WMo3S6Se2 in Cm (+4.5% biaxial strain in the (100) plane) was studied in PET-OMAD-S+D3(BJ) (machine-learned potential), where its volume equals 18.1 A^3/atom.
Ge3Hf3N8 in #166 was studied in PBEsol, where its second-order elastic constant C44 equals 98.15 GPa, its Poisson's ratio (Hill) equals 0.270, its aggregate compressional wave velocity V_P equals 6.496 km/s, its transverse elastic wave velocity in the polycrystal equals 3.644 km/s and its Θ_D (elastic) equals 533.4 K.